Within DFT-LDA, hexagonal Na6SbBi (P-6m2, no. 187) (uniaxial strain ε = +2% along [0001]) is found to have an energy relative to the unstrained cell of 1.735 meV/atom and a uniaxial stress, positive in tension of 0.954 GPa.
Hf2Ti7 (Amm2) (+3% uniaxial strain along [100], other dimensions held) was studied in PET-OMat-S (machine-learned potential), where its energy relative to the unstrained cell equals 10.68 meV/atom and its uniaxial stress, positive in tension equals 6.100 GPa.
sinoite (Si2N2O) (-4.5% biaxial (001) strain at constant perpendicular cell length) was studied in DFT (PBEsol), where its energy relative to the unstrained cell equals 43.43 meV/atom and its mean in-plane stress, positive in tension equals -12.27 GPa.
Within DFT (PBE), rutile TiO2 (P42/mnm) (+1.2% uniaxial strain along [001]) is found to have an energy relative to the unstrained cell of 1.661 meV/atom and a uniaxial stress, positive in tension of 4.245 GPa.
Within EAM (force field), tetragonal PtFeCo3Ni3 (P4mm, no. 99) (biaxially strained by -0.5% in the (001) plane) is found to have an energy relative to the unstrained cell of 0.226 meV/atom and a mean in-plane stress, positive in tension of -0.649 GPa.
Within DFT (PBE), tetragonal LaYPt4Ga4 (P4mm, no. 99) (biaxially strained by -2% in the (001) plane) (remark: doubtful: it includes the strain energy of another functional's geometry) is found to have an energy relative to the unstrained cell of 16.46 meV/atom.
Within DFT-LDA, rhombohedral Zn7S2Se5 (R3m, no. 160) (uniaxial strain ε = +1.5% along [0001]) is found to have an energy relative to the unstrained cell of 1.670 meV/atom and a uniaxial stress, positive in tension of 1.706 GPa.
Within PBE+D3(BJ), wurtzite HgTe (P63mc) (+1.5% biaxial strain in the (11-20) plane) is found to have an energy relative to the unstrained cell of 2.489 meV/atom and a mean in-plane stress, positive in tension of 0.852 GPa.
tetragonal Pt5InP (P4/mmm, no. 123) (biaxially strained by -0.5% in the (110) plane) was studied in PET-MAD-S 1.6 (machine-learned potential), where its energy relative to the unstrained cell equals 0.930 meV/atom and its mean in-plane stress, positive in tension equals -1.813 GPa.
monoclinic NiPdGeSi (Pm, no. 6) (biaxially strained by +1% in the (100) plane) was studied in MACE-MPA-0 (machine-learned potential), where its energy relative to the unstrained cell equals 1.578 meV/atom and its mean in-plane stress, positive in tension equals 1.754 GPa.
Within r2SCAN meta-GGA, hexagonal CrSi2 (P6_422, no. 181) (-2.25% biaxial (0001) strain at constant perpendicular cell length) is found to have an energy relative to the unstrained cell of 20.92 meV/atom and a mean in-plane stress, positive in tension of -13.67 GPa.
rhombohedral Ga3PO7 (R3m, no. 160) (biaxially strained by +3% in the (0001) plane) was studied in PET-OMAD-S (machine-learned potential), where its energy relative to the unstrained cell equals 14.00 meV/atom and its mean in-plane stress, positive in tension equals 6.630 GPa.
LaAlO3 (Imma) (+3.6% biaxial strain in the (001) plane, other dimensions held) was studied in MACE-MPA-0+D3(BJ) (machine-learned potential), where its energy relative to the unstrained cell equals 38.83 meV/atom and its mean in-plane stress, positive in tension equals 14.51 GPa.
A sheet of Hf2ZrTaSe8 (+1% uniaxial strain in its plane, at right angles to a shortest lattice vector, other dimensions held) was studied in PET-OMat-S (machine-learned potential), where its energy relative to the unstrained cell equals 0.818 meV/atom and its uniaxial stress, positive in tension equals 0.650 N/m.
Within CHGNet 0.3.0+D3(BJ) (machine-learned potential), hexagonal ordered W0.75Mo0.25S2 (P-6m2, no. 187) (biaxially strained by -1.5% in the (0001) plane) is found to have an energy relative to the unstrained cell of 6.130 meV/atom and a mean in-plane stress, positive in tension of -3.141 GPa.
trigonal TiSnS3Se (P3m1, no. 156) (biaxially strained by -1.5% in the (0001) plane) was studied in PET-OMat-S+D3(BJ) (machine-learned potential), where its energy relative to the unstrained cell equals 4.604 meV/atom and its mean in-plane stress, positive in tension equals -2.322 GPa.
cubic ordered InSb0.25P0.75 (P-43m, no. 215) (biaxially strained by +1.6% in the (001) plane) was studied in GFN1-xTB (tight binding), where its energy relative to the unstrained cell equals 2.561 meV/atom and its mean in-plane stress, positive in tension equals 0.917 GPa.
trigonal YScGa2O6 (P-3m1, no. 164) (biaxially strained by -1.5% in the (10-10) plane) was studied in CHGNet 0.3.0 (machine-learned potential), where its energy relative to the unstrained cell equals 3.600 meV/atom and its mean in-plane stress, positive in tension equals -3.254 GPa.
Ga4Al2N3P3 (P3m1) (+1% biaxial strain in the (0001) plane) was studied in DFT (PBEsol), where its energy relative to the unstrained cell equals 2.052 meV/atom and its mean in-plane stress, positive in tension equals 2.266 GPa.
trigonal Co3Ni4Ge4 (P3m1, no. 156) (biaxially strained by +0.5% in the (11-20) plane) was studied in PET-OMat-S (machine-learned potential), where its energy relative to the unstrained cell equals 0.432 meV/atom and its mean in-plane stress, positive in tension equals 1.103 GPa.
zinc-blende BeS (uniaxial strain ε = +1.5% along [001]) was studied in MACE-MPA-0 (machine-learned potential), where its energy relative to the unstrained cell equals 1.110 meV/atom and its uniaxial stress, positive in tension equals 1.666 GPa.
rhombohedral ordered RuGe0.25Si0.75 (R3, no. 146) (biaxially strained by +1% in the (0001) plane) was studied in PET-OMAD-S (machine-learned potential), where its energy relative to the unstrained cell equals 3.080 meV/atom and its mean in-plane stress, positive in tension equals 3.692 GPa.
rhombohedral Y2Sc3N5 (R-3m, no. 166) (biaxially strained by -2.25% in the (10-10) plane) was studied in DFT (PBEsol), where its energy relative to the unstrained cell equals 18.02 meV/atom and its mean in-plane stress, positive in tension equals -10.52 GPa.
Within rigid-ion Morse (force field), tetragonal ordered Ba0.5Sr0.5TiO3 (P4mm, no. 99) (biaxially strained by -0.8% in the (001) plane) (remark: doubtful) is found to have an energy relative to the unstrained cell of 1.185 meV/atom and a mean in-plane stress, positive in tension of -1.934 GPa.
Within GFN1-xTB (tight binding), orthorhombic SnSi2Ge3 (Imm2, no. 44) (+1% axial strain along [001] at fixed cross-section) is found to have an energy relative to the unstrained cell of 0.802 meV/atom and a uniaxial stress, positive in tension of 1.058 GPa.
Within DFT (PBE), rhombohedral Y2Sc2Al3N7 (R-3m, no. 166) (biaxially strained by +2.4% in the (0001) plane) is found to have an energy relative to the unstrained cell of 16.98 meV/atom and a mean in-plane stress, positive in tension of 9.953 GPa.
Within SevenNet-l3i5 (machine-learned potential), RuIrCo (P3m1) (-1.5% biaxial strain in the (0001) plane) is found to have an energy relative to the unstrained cell of 14.54 meV/atom and a mean in-plane stress, positive in tension of -12.34 GPa.
Within GFN1-xTB (tight binding), tetragonal Ge5Sn (I-4m2, no. 119) (uniaxial strain ε = +1.5% along [001]) is found to have an energy relative to the unstrained cell of 1.092 meV/atom and a uniaxial stress, positive in tension of 0.918 GPa.
A freestanding sheet of ordered TlCl0.5I0.5 (in-plane εxx = εyy = +6%) was studied in DFT (PBE), where its energy relative to the unstrained cell equals 24.83 meV/atom and its mean in-plane stress, positive in tension equals 0.936 N/m.
Within DFT-LDA, Si5Ge3Sn2 (R3m) (+2.4% uniaxial strain along [0001]) is found to have an energy relative to the unstrained cell of 5.977 meV/atom and a uniaxial stress, positive in tension of 3.443 GPa.
WCr3O12 (Pm) (+1.5% biaxial strain in the (001) plane) was studied in rVV10, where its energy relative to the unstrained cell equals 1.279 meV/atom and its mean in-plane stress, positive in tension equals 1.129 GPa.
monoclinic ordered W0.5Mo0.5Se2 (C2/m, no. 12) (uniaxial strain ε = -3% along [010]) was studied in CHGNet 0.3.0+D3(BJ) (machine-learned potential), where its energy relative to the unstrained cell equals 6.534 meV/atom and its uniaxial stress, positive in tension equals -3.437 GPa.